Simulation summary

Ge1 S4 Sn1 (I-4, tetragonal), superlattice with 1/1 periodicity | HLE17 (remark: doubtful) | harmonic average of the effective mass of holes over crystal directions 0.943 m_0
Bi1 Cs2 Sb1 Te4 (Pm, monoclinic), superlattice with 2/2 periodicity | PBEsol+D3(BJ) | harmonic average of the effective mass of holes over crystal directions 1.277 m_0
Br1 Cl1 N1 P1 (Cm, monoclinic), superlattice with 1/1 periodicity | PBEsol+D3(BJ) | harmonic average of the effective mass of holes over crystal directions 2.597 m_0
Mg1 S2 Zn1 (P3m1, trigonal), superlattice with 1/1 periodicity | HSE | harmonic average of the effective mass of holes over crystal directions 0.536 m_0 | Hill shear modulus 25.53 GPa | modulus of elasticity (Hill average) 67.86 GPa | polycrystalline Poisson's ratio ν (Hill average) 0.329 | longitudinal sound speed in the polycrystalline material 5.785 km/s | speed of sound (shear waves, polycrystal) 2.921 km/s
Bi2 Cs3 Rb1 Sb2 Sn4 (Pm, monoclinic), superlattice with 2/2 periodicity | r²SCAN (remark: doubtful: the gap is so narrow that the bands may be inverted) | harmonic average of the effective mass of holes over crystal directions 0.227 m_0
S1 Se1 Sn1 (P3m1, trigonal), superlattice with 4/4 periodicity | r2SCAN+D3(BJ) | harmonic average of the effective mass of holes over crystal directions 0.574 m_0
Ba2 Br1 Cl1 H2 O2 (P3m1, trigonal), superlattice with 1/1 periodicity | r2SCAN+D3(BJ) (remark: doubtful) | harmonic average of the effective mass of holes over crystal directions 4.368 m_0